* amorphous InGaZnO4 (a-InGaZnO4), H atom (neighbours Zn at 1.66 Å (which has 3 O), In at 2.00 Å (4 O); nearest O at 2.69 and 2.78 Å) at an O vacancy holding one H (charge +1; as H on metal; the missing O was bonded to 3 In and 1 Zn; nearest metals Zn at 1.8 Å, In at 2.1 Å, In at 2.4 Å, In at 2.5 Å and Ga at 3.6 Å): r²SCAN (remark: such values missed their lab check, which had only other elements; a learned potential made the glass) quadrupole coupling C_Q of ²H 0.071 MHz, field-gradient asymmetry η 0.05